* α-quartz silica, Al_Si–As_Si center, charge -1, spin 1/2, about C1 symmetry, nucleus: O with 2 Si at 1.62 Å, 4.19 Å from the atom with the most spin: DFT-HSE06 (remark: this charge is never the stable one) a_iso(¹⁷O) -3.85 MHz, electron–nuclear dipolar coupling constant T for ¹⁷O (A∥ = A_iso + 2T) -2.45 MHz, e²qQ/h for ¹⁷O -4.94 MHz, asymmetry parameter of the electric-field-gradient (EFG) tensor 0.32, net spin within the atom's Voronoi cell 0.013 electrons, PAW-sphere s spin population of the atom 0.001 electrons